rev-vdW-DF2 predicts that a sheet of NbSnS2Se2 (C2/m) (2 layers) has a work function φ of 5.73 eV.
DFT-HSE06 predicts that the (110) surface plane of MnFePtNi$_3$ (P4mm) (3.7 Å thick film) has a calculated band gap of 0.00 eV.
DFT-r2SCAN predicts that the (11$\bar{2}$0) surface plane of ordered Sr$_{0.5}$Ca$_{0.5}$Si$_2$ (P$\bar{3}$m1) (7.8 Å thick film) has a work function φ of 3.53 eV.
PET-MAD-S 1.6 (machine-learned potential) predicts that ordered InP$_{0.4}$As$_{0.6}$ (C2) (remark: without LO-TO splitting) has a maximum zone-center phonon frequency (no LO-TO splitting) of 312 1/cm.
DFT-HSE06 predicts that an arsenic atom occupying a titanium lattice site (As$_\text{Ti}$) in cubic Laves phase TiCo$_2$ (1 of 8 replaced) has an energy of substitution of -11.56 eV.
DFT-HSE06 predicts that ordered Sr$_2$Sb$_{0.5}$As$_{0.5}$ (P4/mmm) has a near-Fermi-level density of states (DOS, window half-width ≈ 0.4 eV) of 0.420 states/eV per atom.
DFT-HSE06 gives the (10-10) surface of La3CoAl3Sn2 (P-62m) (19.2 Å film) a work function φ of 3.18 eV.
EAM (force field) predicts that WAu$_3$ (Fm$\bar{3}$m) has a cell volume per atom of 17.4 Å³ per atom.
DFT-HSE06 gives InMnF3 (Ama2) (remark: not the ground state) a formation energy per atom of -2.35 eV atom⁻¹.
DFT-PBEsol gives a (100) film of IrCuZnGa (about 10 Å thick, with Au for the outermost Cu) a work function φ of 4.75 eV.
DFT-HSE06 gives the (010) surface plane of K$_2$PbSeTe (P2$_1$/m) (6.8 Å thick film) an electron affinity (EA) of 1.79 eV.
DFT-HSE06 gives the (010) surface plane of manganese tetraboride (MnB$_4$) (Pnnm) (8.0 Å thick film) (remark: doubtful: it includes the strain energy of another functional's geometry) a surface energy γ of 4.11 J m⁻².
PET-OMAD-S (machine-learned potential) predicts that Sn6Te2Se3 (C2) has a K$_0$ of 39 GPa.
N12 predicts that the (001) surface plane of Ta$_6$W$_5$Ru (Immm) (6.8 Å thick film) (remark: doubtful: it includes the strain energy of another functional's geometry) has a surface energy γ of 3.48 J m⁻².
HSEsol predicts that the (110) surface plane of Au$_4$Si (I$\bar{4}$2m) (15.9 Å thick film) has a near-Fermi-level density of states (DOS, window half-width ≈ 0.2 eV) of 0.103 states/eV per atom.
DFT-r2SCAN gives neutral interstitial beryllium (Be$_\text{i}$) in ordered Na$_{0.5}$Li$_{0.5}$BeAs (P$\bar{3}$m1) (54-atom supercell) (remark: doubtful: the moment doesn't fit the electron count, so bands are partly filled on this k-mesh) a calculated largest spacing between adjacent energy levels near the Fermi level of 1.097 eV and a calculated energy gap between occupied and unoccupied states of 0.000 eV.